Calculated properties

According to HSE06, the Be–vacancy complex (Be(B)–V(N)) in h-BN [P6_3/mmc, no. 194] (at the measured lattice, charge +1, spin 1/2, about Cs symmetry, nucleus: B with 2 N at 1.38 Å, with the most spin, mean of 2 alike) (remark: this charge is never the stable one) has a nuclear quadrupole coupling constant of ¹¹B of -4.60 MHz, an EFG asymmetry (V_xx − V_yy)/V_zz of 0.08, a Voronoi atomic spin population ρ of 0.364 electrons, a site-projected net spin of s character (PAW sphere) of 0.025 electrons and a PAW-sphere p spin population of the atom of 0.134 electrons.